First-principles data

1. rutile TiO2 (P42/mnm), Al on Ti's site next to a vacancy of O, charge 0, spin 1/2, about C1 symmetry, nucleus: O with 1 Al at 1.76 Å and 2 Ti at 1.84 to 2.01 Å, 2.01 Å from the atom with the most spin: DFT-HSE06 isotropic ¹⁷O HFCC 4.50 MHz, anisotropic ¹⁷O hyperfine coupling constant b (A∥ = a + 2b) -1.31 MHz, ¹⁷O C$_Q$ 1.45 MHz, EFG asymmetry parameter η 0.42, Voronoi spin population of the atom 0.013 electrons, PAW-sphere s spin population of the atom -0.001 electrons
2. α-aluminum oxide (R-3c, rhombohedral), carbon atom occupying an oxygen lattice site, charge -1, spin 1/2, about C2 symmetry, nucleus: O with 4 Al at 1.86 to 1.94 Å, 2.9 Å from the atom with the most spin, mean of 2 alike: PBEsol on HSE06 geometries isotropic ¹⁷O HFCC -9.42 MHz, anisotropic ¹⁷O hyperfine coupling constant b (A∥ = a + 2b) -2.83 MHz, ¹⁷O C$_Q$ 2.08 MHz, Voronoi spin population of the atom 0.018 electrons
3. β-gallium(III) oxide (C2/m, monoclinic), defect pair of a nitrogen atom occupying an oxygen lattice site and a nitrogen atom occupying an oxygen lattice site, charge +1, spin 1/2, on the O site with 3 Ga at a mean 1.87 Å and the O site with 3 Ga at a mean 1.87 Å, about C2h symmetry, nucleus: O with 3 Ga at 1.84 to 1.95 Å, 3.18 Å from the atom with the most spin, mean of 4 alike: DD-PBE0 on HSE06 geometries (remark: this charge is never the stable one) isotropic ¹⁷O HFCC -1.58 MHz, anisotropic ¹⁷O hyperfine coupling constant b (A∥ = a + 2b) -2.63 MHz, ¹⁷O C$_Q$ 5.33 MHz, Voronoi spin population of the atom 0.014 electrons
4. monoclinic hafnia, interstitial cobalt atom, charge +1, spin 1, about Ci symmetry, nucleus: O with 1 Co at 2.00 Å and 3 Hf at 2.09 to 2.17 Å, 2.0 Å from the atom with the most spin, mean of 2 alike: DFT-HSE06 isotropic ¹⁷O HFCC -13.1 MHz, anisotropic ¹⁷O hyperfine coupling constant b (A∥ = a + 2b) -3.06 MHz, ¹⁷O C$_Q$ -1.70 MHz, EFG asymmetry parameter η 0.73, Voronoi spin population of the atom 0.030 electrons, PAW-sphere s spin population of the atom 0.003 electrons
5. rock-salt magnesium oxide, nitrogen atom occupying an oxygen lattice site, charge 0, spin 1/2, about D3d symmetry, nucleus: O with 6 Mg at 2.10 Å, 5.94 Å from the atom with the most spin, mean of 6 alike: r²SCAN on HSE06 geometries (remark: in a test radical the isotropic part was over 25% off the all-electron value) isotropic ¹⁷O HFCC -0.40 MHz, anisotropic ¹⁷O hyperfine coupling constant b (A∥ = a + 2b) -0.32 MHz
6. beta-silicon nitride (P6$_3$/m, hexagonal), defect pair of an interstitial oxygen atom and an interstitial oxygen atom, charge -1, spin 1/2, about C1 symmetry, nucleus: O with 2 Si at 1.64 to 1.69 Å, part of the defect, 2.24 Å from the atom with the most spin: PBEsol on HSE06 geometries isotropic ¹⁷O HFCC -25.1 MHz, anisotropic ¹⁷O hyperfine coupling constant b (A∥ = a + 2b) -17.1 MHz, ¹⁷O C$_Q$ -3.78 MHz, Voronoi spin population of the atom 0.100 electrons
7. cubic yttria, vacant yttrium site, charge -2, spin 1/2, on the Y site with 6 O at a mean 2.28 Å, about C1 symmetry, nucleus: O with 4 Y at 2.26 to 2.33 Å, 2.79 Å from the atom with the most spin: DFT-HSE06 (remark: this charge is never the stable one) isotropic ¹⁷O HFCC -6.18 MHz, anisotropic ¹⁷O hyperfine coupling constant b (A∥ = a + 2b) -7.19 MHz, ¹⁷O C$_Q$ -1.25 MHz, EFG asymmetry parameter η 0.24, Voronoi spin population of the atom 0.040 electrons, PAW-sphere s spin population of the atom 0.001 electrons
8. ordered Hf$_{0.5}$Zr$_{0.5}$O$_2$ (Pc, monoclinic), copper atom occupying a hafnium lattice site, polar orthorhombic phase, Hf and Zr in alternate (001) planes, charge 0, spin 3/2, about C1 symmetry, nucleus: O with 1 Cu at 2.01 Å, 1 Hf at 2.04 Å and 1 Zr at 2.16 Å, 2.01 Å from the atom with the most spin: r²SCAN on HSE06 geometries (remark: a lower, rearranged state exists; in a test radical the isotropic part was over 25% off the all-electron value) isotropic ¹⁷O HFCC -23.7 MHz, anisotropic ¹⁷O hyperfine coupling constant b (A∥ = a + 2b) -8.84 MHz
9. rutile tin dioxide (P4$_2$/mnm, tetragonal), iron atom occupying a tin lattice site, charge 0, spin 2, about D2h symmetry, nucleus: O with 3 Sn at 2.05 to 2.07 Å, 4.69 Å from the atom with the most spin, mean of 2 alike: PBEsol on HSE06 geometries isotropic ¹⁷O HFCC -3.91 MHz, anisotropic ¹⁷O hyperfine coupling constant b (A∥ = a + 2b) -0.41 MHz, ¹⁷O C$_Q$ 6.42 MHz, Voronoi spin population of the atom 0.012 electrons
10. InGaZnO4 (P2/m), N on O's site next to Zn on Ga's site, Ga and Zn ordered in rows, charge +1, spin 1/2, on the O site with 2 Ga and 2 Zn at a mean 1.99 Å, about Cs symmetry, nucleus: O with 1 Ga at 1.88 Å and 3 Zn at 1.96 to 2.20 Å, 3.25 Å from the atom with the most spin, mean of 2 alike: r²SCAN on HSE06 geometries (remark: this charge is never the stable one; in a test radical the isotropic part was over 25% off the all-electron value) isotropic ¹⁷O HFCC -4.45 MHz, anisotropic ¹⁷O hyperfine coupling constant b (A∥ = a + 2b) -2.05 MHz
11. α-quartz silica (P3$_2$21, trigonal), interstitial copper atom, charge 0, spin 1/2, about C2 symmetry, nucleus: O with 2 Si at 1.60 to 1.71 Å, 2.5 Å from the atom with the most spin, mean of 2 alike: PBEsol on HSE06 geometries (remark: this charge is never the stable one) isotropic ¹⁷O HFCC -104 MHz, anisotropic ¹⁷O hyperfine coupling constant b (A∥ = a + 2b) -23.1 MHz, ¹⁷O C$_Q$ -4.32 MHz, Voronoi spin population of the atom 0.150 electrons
12. zircon-type ZrSiO$_4$, vacant silicon site, charge -1, spin 1/2, about C1 symmetry, nucleus: O with 1 O at 1.31 Å and 2 Zr at 2.20 to 2.32 Å, 1.31 Å from the atom with the most spin: PBEsol on HSE06 geometries (remark: the state is in doubt) isotropic ¹⁷O HFCC -11.6 MHz, anisotropic ¹⁷O hyperfine coupling constant b (A∥ = a + 2b) -50.0 MHz, ¹⁷O C$_Q$ -12.7 MHz, Voronoi spin population of the atom 0.296 electrons
13. Si2N2O (Cmc21), N on O's site next to interstitial H, charge +1, spin 1/2, about Cs symmetry, nucleus: O with 2 Si at 1.61 to 1.63 Å, 4.97 Å from the atom with the most spin, mean of 2 alike: PBEsol on HSE06 geometries isotropic ¹⁷O HFCC -3.25 MHz, anisotropic ¹⁷O hyperfine coupling constant b (A∥ = a + 2b) -1.69 MHz, ¹⁷O C$_Q$ -4.89 MHz, Voronoi spin population of the atom 0.010 electrons
14. bixbyite indium(III) oxide, interstitial oxygen, charge +1, spin 1/2, about C1 symmetry, nucleus: O with 1 O at 1.32 Å and 2 In at 2.20 to 2.27 Å, 1.32 Å from the atom with the most spin: DD-PBE0 on HSE06 geometries isotropic ¹⁷O HFCC -33.3 MHz, anisotropic ¹⁷O hyperfine coupling constant b (A∥ = a + 2b) -70.5 MHz, ¹⁷O C$_Q$ -14.4 MHz, Voronoi spin population of the atom 0.393 electrons
15. α-quartz germania (P3$_1$21, trigonal), interstitial hydrogen atom, charge 0, spin 1/2, about C1 symmetry, nucleus: O with 2 Ge at 1.73 to 1.78 Å, 1.78 Å from the atom with the most spin: DFT-HSE06 (remark: this charge is never the stable one) isotropic ¹⁷O HFCC -57.6 MHz, anisotropic ¹⁷O hyperfine coupling constant b (A∥ = a + 2b) -6.96 MHz, ¹⁷O C$_Q$ -7.47 MHz, EFG asymmetry parameter η 0.53, Voronoi spin population of the atom 0.042 electrons, PAW-sphere s spin population of the atom 0.006 electrons
16. monoclinic ZrO2 (P21/c), interstitial H next to interstitial O, charge 0, spin 1/2, about C1 symmetry, nucleus: O with 1 H at 0.97 Å and 3 Zr at 2.28 to 2.40 Å, part of the defect, 2.04 Å from the atom with the most spin: DD-PBE0 on HSE06 geometries (remark: this charge is never the stable one) isotropic ¹⁷O HFCC -74.7 MHz, anisotropic ¹⁷O hyperfine coupling constant b (A∥ = a + 2b) -43.6 MHz, ¹⁷O C$_Q$ 4.54 MHz, Voronoi spin population of the atom 0.243 electrons
17. wurtzite ZnO (P63mc), Co on Zn's site, charge +1, spin 2, about Cs symmetry, nucleus: O with 4 Zn at 1.95 to 1.98 Å, 4.96 Å from the atom with the most spin, mean of 3 alike: DFT-HSE06 isotropic ¹⁷O HFCC -0.36 MHz, anisotropic ¹⁷O hyperfine coupling constant b (A∥ = a + 2b) -0.25 MHz, ¹⁷O C$_Q$ -0.38 MHz, EFG asymmetry parameter η 0.33, Voronoi spin population of the atom 0.004 electrons, p-projected spin magnetization within the atom's PAW sphere 0.004 electrons